We ran ωB97M-V//r2SCAN+rVV10 on the reaction Y* + 3 F* + 3 HCOOH(g) → Y vacancy + Y(HCOO)3(g) + 3 HF(g) at a top Y atom (originally bonded to 8 F) on YF3 (010) (periodic surface cell, 1.66 nm² in area) (remark: r2SCAN+rVV10 missed its lab check on which materials etch) and found that its net reaction energy per atom removed is 5.98 eV.
We ran r2SCAN+rVV10 on a C atom (bonded to 3 H and N) of intact adsorbed MeNH2 on Ru(0001), with a quarter layer of O in hcp hollows (2×2) (coverage 0.99 per nm²) and found that its bond distance R(C–H) is 1.09 Å, its bond distance R(C–N) is 1.48 Å and its vertical position with respect to the top non-H surface atom prior to adsorption is 2.0 Å.
We ran r2SCAN+rVV10 on hexagonal 2H-MoSe2 (P63/mmc) with Mo sites 4.17% occupied by Mn (6.7×10²⁰ dopants/cm³) (bulk layered crystal, periodic array of neutral dopants, at the undoped r2SCAN+rVV10 lattice, site symmetry mm2) (remark: not checked against measurements; another form is close in energy, and other methods may prefer it) and found that its average first-shell distance around manganese is 2.453 Å, its length of the shortest bond to manganese is 2.431 Å, its largest first-shell Mn–neighbor separation is 2.464 Å, its distance of Mn from the ideal lattice position is 0.13 Å, its spin magnetic moment per dopant atom is 1 μ_B and its average bond length of the replaced host atom before doping is 2.530 Å.
We ran r2SCAN on an O atom (bonded to 1 In and 2 Ga; 2.82 Å from the defect) at an O vacancy holding one H (charge -1; as H on metal; the missing O was bonded to 1 In and 3 Ga; nearest metals In at 1.5 Å, Ga at 1.7 Å, Ga at 2.1 Å, Ga at 2.7 Å and Ga at 3.0 Å) in amorphous In-Ga oxide (In:Ga = 1:1) (remark: not checked against measurements; a learned potential made the glass; metals trap two of the electrons, and in HSE06 such forms are almost never as stable as charge +1; includes a lasting rearrangement of the glass; without the cell's charged background, about 0.2 eV higher per unit of positive charge; with the core hole its sign may differ) and found that its O 1s XPS binding energy shift (initial-state approximation) referenced to the mean of all O sites in the defect-free film is 0.35 eV and its initial-state chemical shift of the O 1s XPS binding energy from the same atom's defect-free value is -0.11 eV.
When the ligand transfer O* + Hhfac → O-H* + hfac*, which hands hfac to a top Ca atom (originally bonded to 5 O) on CaO (100) surface, no adsorbates (periodic surface cell, 1.37 nm² in area) is calculated with r2SCAN+rVV10 (remark: not checked against measurements), the product energy with respect to the separated reactants is -3.14 eV.
We ran r2SCAN on r2SCAN+rVV10 geometries on a Mo atom (in Cl3Mo; bonded to 3 Cl, and to 2 O of the surface) of the adsorbed product of the step O-H* + O-MoCl4* → (O)2MoCl3* + HCl (earlier: MoCl5 binds at O-H and loses Cl as HCl) on a-SiO2 with OH coverage of 4.1 nm⁻² (coverage 0.69 × 10¹⁴ cm⁻²) (remark: one small patch, and a learned potential made the glass; the surface is metastable, as it has a lower form; the product may have lower forms) and found that its ground-state partial charge on Mo from Bader analysis is 2.32 e and its m_spin at the Mo site (ground state) is 0.82 μ_B.
When the (Si_Hf–Sc_Hf) defect complex in HfO2 (space group Pca21) (0 charge state, S = 1/2, symmetry close to C1) is calculated with r2SCAN on HSE06 geometries (remark: a lower, rearranged state exists; the electron may be partly the host's own), the N↑ − N↓ summed over all Hf atoms is -0.01 electrons, the N↑ − N↓ summed over all O atoms is 1.02 electrons, the N↑ − N↓ summed over all Sc atoms is 0.00 electrons and the N↑ − N↓ summed over all Si atoms is -0.01 electrons.
We ran DD-PBE0 on HSE06 geometries on the (Ge_Zr–C_O) defect complex in m-O2Zr (charge +1, spin 1/2, on the O site with 4 Zr at a mean 2.21 Å, about C1 symmetry, nucleus: O with 3 Zr at 2.09 to 2.22 Å, 2.83 Å from the atom with the most spin) (remark: this charge is never the stable one) and found that its ¹⁷O A_iso is -5.19 MHz, its anisotropic ¹⁷O hyperfine coupling constant b (A∥ = a + 2b) is -1.39 MHz, its eQV_zz/h at the ¹⁷O nucleus is 0.86 MHz and its integrated spin magnetization in the atom's Voronoi volume is 0.009 electrons.
When SiH3Cl* dissociation to SiH2Cl* and H* on the Ni/Si-terminated NiSi(111) surface at a preadsorbed CO coverage of 8.6 nm⁻² (slab area 1.16 × 10⁻¹⁴ cm² per cell) is calculated with harmonic transition-state theory on optB88-vdW//rev-vdW-DF2 (remark: the same calculation in rev-vdW-DF2 missed its lab check on clean surfaces' barriers; the surface itself rearranges; the layer rearranges into a higher form than its reference, and a lower one may exist), the log10 of the site-normalized backward rate constant in s⁻¹ at unit coverages, 300 °C is 1.2.
We ran r2SCAN on a freestanding (100) thin film (t = 1.75 nm) of CoSi (space group P213) (32 atomic planes, top and bottom Co/Si-terminated and truncated 0.87 Å above the next Co/Si plane, ordered N adatoms on the top face at a coverage of 5.2 nm⁻², 300 K, in-plane transport along the better-conducting <100> axis, site-projected within atomic spheres) (remark: magnetic here, unlike the bulk, perhaps spuriously; functionals differ widely on its moments) and found that its layer-resolved ballistic conductance fraction (layer 30 from the top, Si plane) is 1.6 %, its layer-resolved ballistic conductance fraction (layer 31 from the top, Si plane) is 1.5 % and its layer-resolved ballistic conductance fraction (layer 32 from the top, Co plane) is 7.6 %.
When wurtzite-structure ZnO with 25% of its cation sites occupied by Be (film orientation (0001), -1% biaxial strain, single quasi-random Zn36Be12O48 supercell, lowest unconstrained path located for switching 48 formula units) is calculated with r2SCAN+rVV10 (remark: not checked against measurements), the energy barrier to polarisation reversal, ΔE_b is 55.1 meV per formula unit.
We ran RPBE//rev-vdW-DF2 on the reaction Ni(CH2CHCH2)(Cp)* → Ni(CH2CHCH)(Cp)* + H* on Al/Ni-terminated NiAl(110) precovered with 2.1 CH3CH(CH2)CH3 per nm² (0.94 nm² cell) (remark: the reactant is unbound in this method, so this means little) and found that its E_TS − E_IS, with the adsorbed reactant as initial state is 1.50 eV.
We ran harmonic transition-state theory on rev-vdW-DF2 on CH2C(O)O(ads) → CHC(O)O(ads) + H(ads) on the Rh(100) surface (remark: this method missed its lab check on barriers) and found that its log₁₀ of the forward rate constant k_f (s⁻¹) at 200 °C is 6.8, its log₁₀ of the forward rate constant k_f (s⁻¹) at 300 °C is 8.0, its log₁₀ of the forward rate constant k_f (s⁻¹) at 400 °C is 8.9 and its log10 of the site-normalized backward rate constant in s⁻¹ at unit coverages, 300 °C is 7.6.
We ran PBEsol on HSE06 geometries on the (Ge_Si–Ge_Si) defect complex in β-N4Si3 (charge -1, spin 1/2, about C1 symmetry, nucleus: Si with 4 N at 1.66 to 1.74 Å, 3.07 Å from the atom with the most spin) (remark: this charge is never the stable one; the isotropic part lacks core polarization) and found that its ²⁹Si isotropic hf coupling (A_xx + A_yy + A_zz)/3 is -42.6 MHz and its anisotropic ²⁹Si hyperfine constant b (A∥ = a + 2b) is -4.54 MHz.
We ran r2SCAN+rVV10 on antipolar orthorhombic (Pbca) ZrO2 with Sc on 12.5% of the cation sites and W on 6.25% of the cation sites (stress-free, one quasi-random Zr26Sc4W2O64 cell) and found that its mean atomic charge of Sc from Bader analysis is 2.14 e, its mean atomic charge of Zr from Bader analysis is 2.69 e, its mean atomic charge of W from Bader analysis is 3.13 e and its mean atomic charge of O from Bader analysis is -1.32 e.
When the gas-phase reaction TaBr5 + CH3CH2OH → Ta(CH3CH2O)Br4 + HBr is calculated with ωB97X-D3(BJ), the activation entropy ΔS‡ at 298 K and 1 bar for the singlet pathway from isolated reactants is -165.4 J/(mol K) and the zero-point energy correction to the activation enthalpy from separated reactants (singlet pathway) is -10.9 kJ mol⁻¹.